DFT results

## low-density a-InGaZnO<sub>4</sub> (ρ = 4.75 g/cm³), Zn atom (bonded to 3 O; to 4 O without the defect; 3.17 Å from the defect) at an O vacancy holding two H (charge +2; as one H on metal and a hydroxyl; the missing O was bonded to 1 In and 3 Zn; nearest metals Zn at 1.9 Å, In at 1.9 Å, Zn at 2.0 Å, Zn at 3.1 Å and Zn at 3.2 Å)
DFT (r2SCAN) results
remark: such values missed their lab check; a learned potential made the glass
nuclear quadrupole coupling constant C_Q of ⁶⁷Zn: 46.5 MHz
EFG asymmetry parameter η: 0.70